Calculations on Ag5Al [C2/m] with r2SCAN yield a stiffness matrix element C11 of 160 GPa, a stiffness matrix element C12 of 86.7 GPa, a stiffness matrix element C13 of 75.6 GPa, a stiffness matrix element C22 of 161 GPa, a stiffness matrix element C23 of 75.7 GPa and a stiffness matrix element C33 of 170 GPa.
Calculations on SrCa3Cu [P21/m] with r2SCAN (remark: metallic, and in good metals electrons carry most of the heat) yield a bulk modulus divided by modulus of rigidity of 2.41, a speed of sound (longitudinal) of 3.28 km/s, a transverse sound velocity of 1.69 km/s, a Debye sound velocity vD of 1.90 km/s, a θD of 167 K and an amorphous limit of the lattice thermal conductivity of 0.32 W/m-K.
Calculations on CaLaCu2Ga2 [P-3m1] with r2SCAN yield a rigidity modulus of 24.3 GPa, a Young's modulus E of 64.2 GPa, a transverse contraction ratio of 0.32, a mass per unit volume of 5.71 g/cm^3, a bulk modulus −V(∂P/∂V) of 56.0 GPa and an elastic anisotropy (universal index) of 0.73.
Calculations on Y2MgZrO [P4/mmm] with r2SCAN yield a minimum Zr–O interatomic distance of 2.27 Å, a minimum Y–O interatomic distance of 2.41 Å and a minimum Y–Mg interatomic distance of 3.30 Å.
With r2SCAN+U, we obtain for Co3Mn3Nb2O16 [P1] a stiffness matrix element C24 of 1.5 GPa, a stiffness matrix element C25 of 3.8 GPa, a stiffness matrix element C26 of -5.6 GPa, a stiffness matrix element C34 of 0.5 GPa, a stiffness matrix element C35 of 1.3 GPa and a stiffness matrix element C36 of 1.6 GPa.
Calculations on Sr2PtInO6 [P21/c] with r2SCAN yield an intraband plasma frequency of 0.96 eV, a r.m.s. Fermi speed of 0.92 ×10⁵ m/s, a resistivity–mean free path product (ρλ) of 55.7 ×10⁻¹⁶ Ω m², an ωp,min of 0.88 eV, a largest principal plasma frequency of 1.06 eV and a ρ0λ along the best axis of 46.0 ×10⁻¹⁶ Ω m².
With r2SCAN, we obtain for Nb2AuIn [I4/mmm] a reflectance at a wavelength of 450 nm of 55 %, a reflectance at a wavelength of 550 nm of 53 %, a reflectance at a wavelength of 633 nm of 51 % and a reflectance at a wavelength of 650 nm of 51 %.
Calculations on TaW4Mo3 [Pmmm] with r2SCAN yield a stiffness matrix element C11 of 508 GPa, a stiffness matrix element C12 of 179 GPa, a stiffness matrix element C13 of 178 GPa, a stiffness matrix element C22 of 467 GPa, a stiffness matrix element C23 of 220 GPa and a stiffness matrix element C33 of 462 GPa.
Calculations on TiMnSn [P63/mmc] with r2SCAN yield a bulk resistivity times mean free path along the axis where the product is largest of 17.6 ×10⁻¹⁶ Ω m² and a spin polarization of the current of 34 %.
Calculations on Cs2Cu2ZrTe4 [C222] with r2SCAN+rVV10 shifted to the HSE06 gap yield a calculated optical absorption onset relative to Eg of 0.43 eV, a threshold energy for direct absorption of 10 per micrometer of 2.79 eV, a direct contribution to the absorption coefficient at 589 nm of 0.00 per μm and an ideal solar cell efficiency for a 0.5 μm thick absorber with direct absorption only of 12.2 %.
Calculations on Pd5PtSn2 [Pbam] with r2SCAN yield a shortest Pd–Pd bond length of 2.82 Å and a minimum Pt–Sn interatomic distance of 2.82 Å.
Calculations on LaAl(PO4)2 [P-3] with r2SCAN yield a stiffness matrix element C11 of 145 GPa, a stiffness matrix element C12 of -1.9 GPa, a stiffness matrix element C13 of 61.6 GPa, a stiffness matrix element C33 of 202 GPa, a stiffness matrix element C44 of 75.7 GPa and a stiffness matrix element C14 of 11.7 GPa.
Calculations on Ca9O2F14 [P-3] with r2SCAN yield an energy separation between the two highest valence bands of 0.00 eV.
Calculations on VZnGa [P4/nmm] with r2SCAN yield a net spin moment of 0.00 μ_B/atom.
With r2SCAN+rVV10, we obtain for SrBi2S4 [R-3m] an energy separation between the two highest valence bands of 0.72 eV.
Calculations on Ti4CN [P2/m] with r2SCAN yield a wavelength of the reflectance dip of 400 nm and a reflectance at the dip of 40 %.
Calculations on Cs2NaAcI6 [Fm-3m] with r2SCAN + spin-orbit coupling yield a r2SCAN gap with SOC of 3.94 eV.
Calculations on Cr2C [Pbcn] with r2SCAN yield a ⟨q_Bader⟩(Cr) of 0.87 e and a ⟨q_Bader⟩(C) of -1.74 e.
With r2SCAN+U, we obtain for BiMgCoO5 [P21/c] an effective hole mass parallel to b of 2.5 m0, a m* of holes at 4° from the c-axis of 5.9 m0 and a hole effective mass mh* at 4° from the (100) normal of 13 m0.
With r2SCAN, we obtain for La4RuIn [F-43m] a stiffness matrix element C11 of 74.6 GPa, a stiffness matrix element C12 of 39.7 GPa and a stiffness matrix element C44 of 18.9 GPa.
Calculations on Cs2Dy2Se3S [P3m1] with r2SCAN+rVV10 yield an average QTAIM atomic volume of Cs of 36.0 Å^3, an average QTAIM atomic volume of Dy of 16.5 Å^3, an average QTAIM atomic volume of Se of 36.2 Å^3 and an average QTAIM atomic volume of S of 32.9 Å^3.
With r2SCAN+rVV10, we obtain for MgHg3S4 [P-43m] a ∂Eg/∂p of 37.1 meV/GPa, a calculated band gap volume deformation potential of -2.28 eV, a calculated change in the smallest direct energy gap per unit volumetric strain of -2.28 eV and a bulk modulus −V(∂P/∂V) of 61.5 GPa.
Calculations on TiPtZn [P-3m1] with r2SCAN yield a small-sphere absorption in water over the 400–700 nm range of 17 μm²/μm³ and a small-sphere absorption in water over the 700–1350 nm range of 4.4 μm²/μm³.
Calculations on Nb3Rh2Au [P4/mmm] with r2SCAN yield a stiffness matrix element C11 of 356 GPa, a stiffness matrix element C12 of 128 GPa, a stiffness matrix element C13 of 166 GPa, a stiffness matrix element C33 of 332 GPa, a stiffness matrix element C44 of 110 GPa and a stiffness matrix element C66 of 25.7 GPa.